tetragonal RhMn<sub>3</sub>Ti<sub>4</sub> (No. 123) by r2SCAN-L -> density of states within about 0.4 eV of the Fermi level 0.913 states/eV per atom
monoclinic In<sub>2</sub>Al<sub>2</sub>CuNiCo<sub>2</sub> (No. 6), superlattice with 2/2 periodicity by PBEsol -> density of states within about 0.4 eV of the Fermi level 0.500 states/eV per atom, largest spin moment on one atom 0.299 μB, spin polarisation near the Fermi level 0.89 %
orthorhombic Co<sub>2</sub>TiTa (No. 47), superlattice with 3/3 periodicity by PBEsol (remark: doubtful) -> density of states within about 0.4 eV of the Fermi level 1.134 states/eV per atom, spin polarisation near the Fermi level 8.36 %, largest spin moment on one atom 0.823 μB
tetragonal AlAgPd<sub>2</sub> (No. 123) by LDA -> density of states within about 0.4 eV of the Fermi level 0.296 states/eV per atom
monoclinic Nb<sub>4</sub>Te<sub>4</sub>SeS (No. 8), superlattice with 1/1 periodicity by r2SCAN -> density of states within about 0.4 eV of the Fermi level 0.354 states/eV per atom
orthorhombic Mn<sub>4</sub>TiTaB<sub>2</sub> (No. 38), superlattice with 1/1 periodicity by mBEEF -> density of states within about 0.4 eV of the Fermi level 0.703 states/eV per atom, spin polarisation near the Fermi level -0.14 %, largest spin moment on one atom 0.815 μB
rhombohedral Al<sub>4</sub>PtRh<sub>2</sub> (No. 166) by r2SCAN-L -> density of states within about 0.4 eV of the Fermi level 0.278 states/eV per atom
TaMoV2C2 (Pm) by OFR2 -> density of states within about 0.4 eV of the Fermi level 0.535 states/eV per atom
Hf2Ti2In (Pmmm), 1 + 1 superlattice by PBEsol -> density of states within about 0.4 eV of the Fermi level 1.246 states/eV per atom
A15 SnV<sub>3</sub> (No. 223) by PBEsol+SOC -> density of states within about 0.4 eV of the Fermi level 1.405 states/eV per atom
MgIrZn (Amm2) by PBEsol -> density of states within about 0.4 eV of the Fermi level 0.293 states/eV per atom
monoclinic PtPdSe<sub>4</sub> (No. 14), superlattice with 1/1 periodicity by TASK -> density of states within about 0.4 eV of the Fermi level 0.558 states/eV per atom
monoclinic V<sub>6</sub>TiHf (No. 11), superlattice with 2/2 periodicity by HISS -> density of states within about 0.4 eV of the Fermi level 0.842 states/eV per atom
tetragonal CoFeNbMg (No. 123), superlattice with 2/2 periodicity by r2SCAN -> density of states within about 0.4 eV of the Fermi level 0.462 states/eV per atom, shear modulus (Hill average) 98.59 GPa, Young's modulus (Hill average) 249.7 GPa, Poisson's ratio (Hill average) 0.266, longitudinal speed of sound in a polycrystal 6.555 km/s, transverse speed of sound in a polycrystal 3.700 km/s
TaMoIrRh (Pmmm) by r2SCAN+rVV10 -> density of states within about 0.4 eV of the Fermi level 0.717 states/eV per atom
NbTe2 (P-6m2) by LDA -> density of states within about 0.4 eV of the Fermi level 0.792 states/eV per atom